DFT results

Task: estimate the hybrid DFT (HSE06) result for Bi6MoO12 (space group R-3).
Answer: calculated VBM–CBM gap 2.61 eV

Q: What does HSEsol give for Mg8Hg16Cd7SnS32 (space group I-42m)?
A: The calculated VBM–CBM gap is 0.84 eV.

Task: estimate the r2SCAN+D4 result for ZnSb4(NH3)6S7 (space group P-1).
Answer: calculated VBM–CBM gap 2.07 eV

Q: What does r2SCAN+rVV10 give for Au3InSb2 (space group Cmcm)?
A: The calculated VBM–CBM gap is 0.00 eV.

Task: estimate the B3LYP result for Zn15SnO16 (space group Cm).
Answer: calculated VBM–CBM gap 2.19 eV

Q: What does hybrid DFT (HSE06) give for YCr(BO3)2 (space group R-3)?
A: The calculated VBM–CBM gap is 5.16 eV.

Task: estimate the DD-r2SCANH with spin-orbit coupling result for Ba2ZnSe3 (space group Pnma).
Answer: calculated VBM–CBM gap 3.01 eV

Q: What does r2SCAN+rVV10 give for TaSb3O8 (space group Pc)?
A: The calculated VBM–CBM gap is 2.76 eV.